DFT results

DFT (PBEsol) gives Ni2CuZn (space group C2/m) (on the lattice of Ir2CuZn) (remark: without LO-TO splitting) a top zone-centre optical mode of 191 cm^-1.